α-cristobalite SiO2(101) with 4.9 single silanols per nm², band of the umbrella of CH3 bonded to Si (3 modes per cell) at the reacting site before the step O-SiMe3* + Sn(NMe2)4 → O-Sn(NMe2)3* + SiMe3(NMe2) (earlier: SiMe3(NMe2) binds at O-H and loses NMe2 as HNMe2), 1.6 nm² cell by rev-vdW-DF2 (remark: such values missed their lab check in r2SCAN+rVV10) -> harmonic wavenumber (intensity-weighted mean) 1243 cm-1